Computed values

We ran r2SCAN on an O atom (bonded to 3 Ga; 3.41 Å from the defect) at interstitial H (charge -1; as a hydroxyl; nearest metals Ga at 2.4 Å, Ga at 2.4 Å, Ga at 2.5 Å, In at 2.7 Å and In at 2.9 Å) in amorphous In-Ga-Zn oxide (In:Ga:Zn = 1:4:1) (remark: such values missed their lab check; a learned potential made the glass; metals trap two of the electrons, and in HSE06 such forms are almost never as stable as charge +1; includes a lasting rearrangement of the glass) and found that its quadrupole coupling C_Q of ¹⁷O is 4.43 MHz and its field-gradient asymmetry η is 0.72.